Computed values

formula; space group; case; method; remark; formation energy [eV]
Ni3S4; Fd-3m, No. 227; neutral missing Ni atom (6-fold site), 28-atom simulation cell, Ni-rich chemical potentials; PBE; doubtful: it includes the strain energy of another functional's geometry; 1.96
AlGa3As4; Pm-3m; neutral Ga vacancy, 32-atom cell, from the pure elements; PET-OMat-S (machine-learned potential); -; 0.81
ordered HfS1.5Se0.5; P3m1, No. 156; neutral native Hf interstitial, 24-atom supercell, elemental reference states; MACE-MPA-0+D3(BJ) (machine-learned potential); -; -1.85
Mg3Zn2O5; C2/m; neutral Mg vacancy (site 2 of 2), 30-atom cell, from the pure elements; SevenNet-0 (machine-learned potential); -; 6.88
TaMoS3Se; P3m1; neutral Mo vacancy, 24-atom cell, from the pure elements; PBE+D3(BJ); -; 5.54
S2TlY; R-3m, No. 166; neutral missing S atom, 28-atom supercell, elemental reference states; PET-MAD-S 1.6 (machine-learned potential); -; 4.68
ordered W0.75Mo0.25S2; Pmm2, No. 25; neutral missing W atom (site 2 of 3), 24-atom supercell, elemental reference states; SCAN; doubtful: it includes the strain energy of another functional's geometry; 6.29
ordered WS1.5Se0.5; P-3m1, No. 164; neutral Se-on-S antisite defect (site 2 of 3), 36-atom supercell, elemental reference states; PET-OMat-S (machine-learned potential); doubtful: it includes the strain energy of another functional's geometry; 0.45
GeMgN2; R3m, No. 160; neutral native Ge interstitial, 28-atom supercell, elemental reference states; PBE; doubtful: it includes the strain energy of another functional's geometry; 4.38
Hf4ZrC5; C2/m; neutral Hf interstitial, 30-atom cell, from the pure elements; PBEsol; -; 10.51
B4LaLuRh6; P6/mmm, No. 191; neutral missing Rh atom, 36-atom supercell, elemental reference states; PBE; -; 2.72
Ruddlesden–Popper Ba3O7Zr2; -; neutral missing Ba atom (9-fold site), 24-atom supercell, elemental reference states; LDA; doubtful: it includes the strain energy of another functional's geometry; 9.55